TiCu₂Cs₂Se₄ [No. 132], (001) plane strained biaxially by -3%; PBEsol; out-of-plane strain ε⊥ for the (001) orientation 2.712 %
rutile TiO₂ [No. 136], (001) plane strained biaxially by +0.5%; r2SCAN; out-of-plane strain ε⊥ for the (001) orientation -0.312 %
InAg [No. 123], (001) plane strained biaxially by +1.2%; LDA; out-of-plane strain ε⊥ for the (001) orientation -1.170 %
TiHfSr₂O₆ [No. 87], (001) plane strained biaxially by -1.5%; PBEsol; out-of-plane strain ε⊥ for the (001) orientation 0.979 %